With r2SCAN+rVV10, we obtain for tetragonal HgCdGeS4 (space group I-4) a magnetic moment of 0.00 Bohr magnetons per atom.

Calculations on monoclinic CaGdTiMoO6 (space group P21) with r2SCAN+U (remark: the magnetic order is undecided) yield a magnetic moment of 0.00 Bohr magnetons per atom.